Simulation summary

r2SCAN+rVV10 run on cadmium diarsenide [P4_12_12] finished: volume per atom = 27.0 Å³ per atom
HSE06 run on zinc silicate-III finished: theoretical direct band gap = 4.71 eV; vs lab value: Zn2SiO4 (willemite, R-3): band gap 5.4 eV
r2SCAN run on rock-salt ThGe finished: B_0 = 91 GPa
r2SCAN run on IrOs2Re4 [Cmcm] finished: B_0 = 406 GPa
r2SCAN's bands fitted to HSE06's (with spin-orbit coupling) run on Mo2KO4 [P-1], temperature: 900, bands: hse06, carriers: electrons, doping: 19 finished: energy gap E_g of the band structure used, at the HSE06+SOC level = 1.28 eV
Meep, on r2SCAN+rVV10 run on Os3AgB2 [P-6m2] finished: image contrast of the mask's dense lines = 96.1 %, best focus (BF) difference between two pitches on the photomask = 6.0 nm
r2SCAN run on calcium orthostannate [Pmc2_1], (021) slab finished: E_surf = 1.44 J/m^2
r2SCAN with independent particles and HSE06's gap run on LuTlO2 [R-3m] finished: spread of the absorption onset energy E_onset between polarisations = 0.39 eV, independent-particle electronic dielectric constant = 6.32, photovoltaic efficiency limit for an absorber thickness of 500 nm = 17.1 %, α at λ = 589 nm = 0.00 per μm
r2SCAN+rVV10 run on TlBiSe2 [P63/mmc] finished: theoretical density = 8.05 g cm⁻³, ΔE vs. competing phases = -45 meV/atom, cohesive energy (E_coh) = 3.08 eV/atom
r2SCAN run on PbPt6O8 [Pm-3] finished: room-temperature resistivity = 15.7 μΩ·cm
r2SCAN+U run on Ni17O32As6 [P2/m] finished: net magnetization = 0.00 μB per atom
r2SCAN run on Ba2Ca2Zn3As3F5 [P4/nmm] finished: B_0 = 64 GPa
r2SCAN run on ReWSi2 [P-6m2], (11-24) slab finished: work function φ = 4.78 eV
HSEsol, of the electrons alone, at long wavelengths run on Hg3Ga2S2Cl4 [C2/m] finished: optical anisotropy Δn = 0.678, refraction index = 2.137
HSE06 run on Sc2CuAsSe2 [R3m] finished: ΔE_f = -1.39 eV/atom
r2SCAN+rVV10 run on LiK2SbSe2S2 [Fmm2] finished: volume per atom = 26.0 Å³ per atom
r2SCAN run on SnN2 [Pa-3] finished: TDDFT absorption depth at 30.4 nm = 14.4 nm, TDDFT absorption depth at 58.4 nm = 10.1 nm, TDDFT reflectance at 30.4 nm = 1.06 %, TDDFT reflectance at 58.4 nm = 16.1 %
HSE06 run on ordered K1.5Na0.5MgSiO4 [Pca2_1] finished: theoretical bandgap energy = 5.55 eV
r2SCAN run on AlZnGeN3 [C222], (101) slab finished: ionization energy = 5.80 eV
r2SCAN+U run on NiBi2O4 [P4/ncc] finished: elastic shear modulus = 35 GPa, Young's modulus E = 90 GPa
r2SCAN run on CuY2KO4 [P-3m1] finished: ΔE_f = -2.80 eV/atom
r2SCAN run on TiMg3O4 [Pm-3m] finished: B_0 = 170 GPa
r2SCAN run on CuNiMoNb5B6 [Cm], (001) slab, treated as non-magnetic finished: E_surf = 2.87 J/m^2
r2SCAN run on Be7SiN6 [Pmm2], (031) slab (remark: may be polar) finished: E_surf = 2.14 J/m^2